r2SCAN on HSE06 geometries run on diamond cubic Si in Fd-3m, vanadium (V, which isn't a vacancy) on Si's site, charge 0, spin 1/2, about D2d symmetry, nucleus: V with 4 Si at 2.45 to 2.46 Å, part of the defect and with the most spin (remark: the ground state is unsure; sensitive to the k-mesh) finished: net unpaired spin inside the atomic Voronoi polyhedron = 1.338 electrons
r2SCAN on HSE06 geometries run on monoclinic HfZrO4 (HZO) in Pc, Ga at the Hf position (Ga_Hf), polar orthorhombic phase, Hf and Zr in alternate (001) planes, charge 0, spin 1/2, about C1 symmetry, nucleus: Hf with 7 O at 2.03 to 2.28 Å, 4.7 Å from the atom with the most spin (remark: a lower, rearranged state exists) finished: net unpaired spin inside the atomic Voronoi polyhedron = 0.001 electrons
DD-PBE0 on HSE06 geometries run on α-quartz SiO2 in P3221, F on O's site next to a vacancy of O, charge 0, spin 1/2, about C1 symmetry, nucleus: Si with 3 O at 1.62 to 1.63 Å and 1 Si at 2.40 Å, 2.4 Å from the atom with the most spin finished: net unpaired spin inside the atomic Voronoi polyhedron = 0.107 electrons
DFT-HSE06 run on beta-silicon nitride in P63/m, Cr at the Si position (Cr_Si), charge -2, spin 2, about Cs symmetry, nucleus: Si with 4 N at 1.66 to 1.75 Å, 3.01 Å from the atom with the most spin, mean of 2 alike finished: net unpaired spin inside the atomic Voronoi polyhedron = 0.011 electrons, net s-electron spin within the atom's projector augmented-wave sphere = 0.003 electrons, l = 1 component of the spin population in the atom's PAW sphere = 0.004 electrons, d-orbital spin population in the atom's PAW sphere = 0.002 electrons
DFT-HSE06 run on Si2N2O in Cmc21, Cu on Si's site, charge +1, spin 2, about C1 symmetry, nucleus: Si with 1 O at 1.61 Å and 3 N at 1.71 to 1.74 Å, 3.19 Å from the atom with the most spin finished: net unpaired spin inside the atomic Voronoi polyhedron = -0.001 electrons, net s-electron spin within the atom's projector augmented-wave sphere = -0.004 electrons, l = 1 component of the spin population in the atom's PAW sphere = -0.008 electrons, d-orbital spin population in the atom's PAW sphere = 0.004 electrons
DFT-HSE06 run on zinc-blende SiGe in F-43m, vacancy of Ge next to interstitial F, an ordered alloy, charge -2, spin 1/2, about Cs symmetry, nucleus: Ge with 3 Si at 2.39 to 2.45 Å, with the most spin, mean of 2 alike finished: net unpaired spin inside the atomic Voronoi polyhedron = 0.217 electrons, net s-electron spin within the atom's projector augmented-wave sphere = 0.059 electrons, l = 1 component of the spin population in the atom's PAW sphere = 0.089 electrons
PBEsol on HSE06 geometries run on rutile SnO2 in P42/mnm, Fe on Sn's site, charge +1, spin 3/2, about D2h symmetry, nucleus: Sn with 6 O at 2.06 to 2.08 Å, 5.74 Å from the atom with the most spin, mean of 8 alike (remark: the ground state is unsure) finished: net unpaired spin inside the atomic Voronoi polyhedron = 0.000 electrons
r2SCAN on HSE06 geometries run on monoclinic HfO2 in P21/c, In on Hf's site next to a vacancy of O, charge +2, spin 1/2, on the O site with 3 Hf at a mean 2.08 Å, about C1 symmetry, nucleus: In with 6 O at 2.09 to 2.22 Å, part of the defect, 2.2 Å from the atom with the most spin finished: net unpaired spin inside the atomic Voronoi polyhedron = -0.005 electrons
r2SCAN on HSE06 geometries run on wurtzite ZnO in P63mc, Cu on Zn's site next to F on O's site, charge +1, spin 1/2, about Cs symmetry, nucleus: F with 3 Zn at 2.10 to 2.12 Å, part of the defect, 2.48 Å from the atom with the most spin finished: net unpaired spin inside the atomic Voronoi polyhedron = -0.002 electrons
r2SCAN on HSE06 geometries run on 4H-silicon carbide in P63mc, C–O defect pair (C_i–O_i), 4H polytype, charge -1, spin 1/2, about Cs symmetry, nucleus: C with 1 C at 1.41 Å and 2 Si at 1.76 to 1.82 Å, part of the defect and with the most spin finished: net unpaired spin inside the atomic Voronoi polyhedron = 0.577 electrons
r2SCAN on HSE06 geometries run on InP (indium phosphide), P interstitial (P_i), charge +2, spin 1/2, about C3v symmetry, nucleus: In with 5 P at 2.50 to 2.91 Å, 2.91 Å from the atom with the most spin, mean of 3 alike (remark: this charge is never the stable one) finished: net unpaired spin inside the atomic Voronoi polyhedron = 0.009 electrons
PBEsol on HSE06 geometries run on hexagonal La2O3 in P-3m1, N on O's site next to a vacancy of La, charge +1, spin 1/2, on the O site with 4 La at a mean 2.39 Å, about C1 symmetry, nucleus: La with 7 O at 2.30 to 2.78 Å, 3.73 Å from the atom with the most spin finished: net unpaired spin inside the atomic Voronoi polyhedron = 0.010 electrons
r2SCAN on HSE06 geometries run on cubic yttria in Ia-3, F at the O position (F_O), charge 0, spin 1/2, about C1 symmetry, nucleus: Y with 5 O at 2.21 to 2.37 Å and 1 F at 2.60 Å, with the most spin (remark: this charge is never the stable one) finished: net unpaired spin inside the atomic Voronoi polyhedron = 0.225 electrons
DD-PBE0 on HSE06 geometries run on GaAs (gallium arsenide), vacancy–H defect pair (V_As–H_i), charge -1, spin 1/2, about C1 symmetry, nucleus: Ga with 4 As at 2.45 to 2.46 Å, 4.14 Å from the atom with the most spin (remark: this charge is never the stable one) finished: net unpaired spin inside the atomic Voronoi polyhedron = 0.028 electrons
DD-PBE0 on HSE06 geometries run on Ge (germanium), vacancy–vacancy defect pair (V_Ge–V_Ge), at the measured lattice, charge -3, spin 1/2, about C1 symmetry, nucleus: Ge with 4 Ge at 2.45 to 2.52 Å, 2.52 Å from the atom with the most spin (remark: probably depends on the cell's size; sensitive to the k-mesh) finished: net unpaired spin inside the atomic Voronoi polyhedron = 0.037 electrons
r2SCAN on HSE06 geometries run on C in Fd-3m, As on C's site next to a vacancy of C, charge +1, spin 1, about D3d symmetry, nucleus: C with 4 C at 1.54 to 1.56 Å, 2.46 Å from the atom with the most spin, mean of 6 alike finished: net unpaired spin inside the atomic Voronoi polyhedron = 0.017 electrons